{"compound": "layered hexagonal (held flat) GaN with Sc on 25% of the cation sites", "system": "clamped to the wurtzite phase's (0001) plane at -3% biaxial strain, one quasi-random Ga36Sc12N48 cell", "method": "r²SCAN+rVV10", "average Bader charge of Ga [e]": 1.64, "average Bader charge of Sc [e]": 1.89, "average Bader charge of N [e]": -1.70}
{"compound": "splitting of CH₃OH* into co-products CH₃* and OH* on the (111) face of rhodium", "method": "r²SCAN+rVV10//rev-vdW-DF2", "remark": "the same calculation in rev-vdW-DF2 missed its lab check; the slab's lower magnetic state isn't used", "transition-state energy relative to the adsorbed reactant [eV]": 1.92, "ETS − E(gas-phase reactant) [eV]": 1.10}
{"compound": "Ge (Fd-3m) with C on 3.12% of the Ge sites (1.4×10²¹ cm⁻³)", "system": "periodic array of neutral dopants, at the undoped r2SCAN lattice, no spin-orbit coupling, conduction band edge taken at L", "method": "TASK on r²SCAN geometries", "remark": "the same calculation in HSE06 missed its lab check; other states lie between the host-like edges; the band edge that is followed isn't the host's outermost in this method", "calculated doping-induced band gap change between the host-like band edges [eV]": -0.151}
{"compound": "TiN(111) with a mixed O/OH termination (O:OH = 2:1) filling all sites of the next N layer", "system": "surface Ti atom (bonded to 2 O and 3 N, and to O of the adsorbate; 1.1 Å below the adsorbate-free surface's top heavy atom; one of 3 alike) beside reacted OH (split into O (on Ti) and H2O (with OH from the slab, with no bond to the surface)), 1.08 nm⁻² coverage", "method": "r²SCAN ΔSCF on r²SCAN+rVV10 geometries", "remark": "its lab check passed, but had no case like this; an idealized termination; its calibration, in a metal, may not carry over; other products may be lower", "titanium 2p3/2 electron binding energy below the Fermi level after calibration against a single experimental peak [eV]": 455.36}
{"compound": "gaseous Hf(OSiH2OSiH2OH)I3", "method": "ωB97X-D3(BJ)", "dipole moment [D]": 4.80}
{"compound": "amorphous SiC:H with a hydrogen content of 42 at.% (simulation cell Si₄₀C₄₄H₆₀)", "system": "one CH4 molecule", "method": "PBE0-D3(BJ) on r²SCAN+rVV10 geometries", "remark": "not checked against measurements; the glass is a bond-switching model", "energy of solution at the energetically preferred site (w.r.t. the free gas, negative means bound, median of 5 model cells) [eV]": 0.01}
{"compound": "thermal ALD of Al3Ti on Al-terminated Al3Ti(110) from Ti(N(CH3)2)2Cl2, then AlCl3, then H2", "system": "doses: 10 Pa for 2 s then 100 Pa for 10 s then 100 Pa for 10 s, with 5 s purges", "method": "a mean-field microkinetic model on r²SCAN+rVV10//rev-vdW-DF2 (worse than guessing on published processes)", "remark": "this model missed its lab check; growth from the precursor alone may be false; the model has no sink for the precursor's carbon, so any that stays limits growth; saturation is unsure, as dense layers rebuild the surface; no growth of Al3Ti, with solid TiC favoured; that may be false, as this functional puts deposition too far uphill", "net Al atom uptake per ALD cycle at 200 °C [atoms/nm²]": 0.00, "net Ti atom uptake per ALD cycle at 200 °C [atoms/nm²]": 0.00}
{"compound": "Ti₂CS MAX phase", "system": "r2SCAN-optimized geometry", "method": "LAK + Boltzmann transport with a constant relaxation time", "remark": "the same calculation in r2SCAN missed its lab check on Hall coefficients for a constant mean free path", "normal Hall coefficient at 295 K (low field along a, negative for n-type conduction) [×10⁻¹⁰ m³/C]": -17.9, "low-field ordinary Hall coefficient RH at 295 K for B ∥ c [×10⁻¹⁰ m³/C]": -10.2, "low-field ordinary Hall constant at 295 K, averaged over field directions (positive if hole-like) [×10⁻¹⁰ m³/C]": -15.3}
{"compound": "glassy Ga₂O₃", "system": "Ga atom (with a share of the trapped electrons; neighbours O at 1.90, 1.93, 2.08 and 2.19 Å; nearest metal Ga at 2.42 Å; 1.79 Å from the defect) at an O vacancy (charge 0; the missing O was bonded to 3 Ga; nearest metals Ga at 1.3 Å, Ga at 1.8 Å, Ga at 1.9 Å, Ga at 3.2 Å and Ga at 3.4 Å)", "method": "LAK ΔSCF on r²SCAN geometries", "remark": "not checked against measurements; a learned potential made the glass; includes a lasting rearrangement of the glass", "EB(Ga 2p) − ⟨EB(Ga 2p, defect-free film)⟩ [eV]": -0.18}
{"compound": "hydroxylated α-Al₂O₃(0001) surface with 15.3 bridging OH groups per nm²", "system": "band of the O-H stretch of OH bonded to two Al (the higher in wavenumber of 2 such; 3 modes per cell) at the reacting site after the step O-H* + O-HfCl3* → (O)2HfCl2* + HCl (earlier: HfCl4 binds at O-H and loses Cl as HCl), lateral cell size 1.4 nm²", "method": "DFT (PBEsol)", "remark": "the product may have lower forms", "mean bond distance of the stretching bonds [Å]": 0.970}
{"compound": "osmium", "space_group": "P6₃/mmc, No. 194", "system": "isolated 3.02 nm thick (0001) slab, thickness 14 ML, temperature 300 K, current direction [11-20], resolved by atomic-sphere weights", "method": "r2SCAN meta-GGA", "ballistic conductance projected onto layer 7 from the top, normalized to the total [%]": 6.9}
{"compound": "a free-standing (101) film of 8 cation layers cut from polar orthorhombic (Pca21) ZrO2", "system": "polar axis c, at -1.5% biaxial strain, with 1 × (OH⁻ added on the positive face and H⁺ added on the negative face) per 36 Å² cell", "method": "HSE06 on r²SCAN+rVV10 geometries", "remark": "not checked against measurements; sensitive to the arrangement of H; the k-mesh can miss a band edge", "ionisation energy EI on the P+ side [eV]": 6.82, "IP on the negative side of the polarization [eV]": 6.79, "Eea (positively polarised face) [eV]": 1.69, "P− surface electron affinity [eV]": 1.66, "calculated band-gap energy (counting any surface states) [eV]": 5.13}
{"compound": "amorphous InGaZnO4 of low density (5.24 g/cm³)", "system": "In atom (bonded to 5 O; 4.00 Å from the defect) at an O vacancy holding two H (charge 0; as two H on metals; the missing O was bonded to 2 In and 2 Zn; nearest metals Zn at 2.1 Å, In at 2.2 Å, Zn at 2.6 Å, In at 3.2 Å and Ga at 3.4 Å)", "method": "HSE06 on r²SCAN geometries", "remark": "such values missed their lab check, which had only other elements; a learned potential made the glass; includes a lasting rearrangement of the glass", "QCC C_Q for In-115 [MHz]": 192}
{"compound": "Cu₂O(100) surface bearing 5.6 bridging OH groups per nm², representing the native oxide of copper", "system": "trimethoxy(propyl)silane adsorbed, lateral cell area: 1.43 nm²", "method": "HSE06-D3(BJ)//r²SCAN+rVV10", "remark": "not checked against measurements", "non-dissociative adsorption energy (negative if bound) [eV]": -1.20}
{"compound": "amorphous indium gallium zinc oxide with an atomic ratio of In:Ga:Zn = 2:2:1", "system": "Zn atom (neighbours O at 1.90, 2.02, 2.07 and 2.11 Å; nearest metal In at 3.07 Å; 3.83 Å from the defect) at interstitial H (charge +1; as a hydroxyl; nearest metals Ga at 2.2 Å, Ga at 2.5 Å, Ga at 2.7 Å, In at 2.8 Å and Ga at 3.3 Å)", "method": "r2SCAN meta-GGA", "remark": "such values missed their lab check; a learned potential made the glass", "C_Q (e²qQ/h) of ⁶⁷Zn [MHz]": 34.4, "EFG tensor asymmetry": 0.48}
{"compound": "gas-phase DEA reaction AsClBr + e⁻ → AsBr + Cl⁻", "method": "ωB97M-V//ωB97X-D3(BJ)", "remark": "not checked against measurements", "thermochemical threshold at 0 K [eV]": -0.44}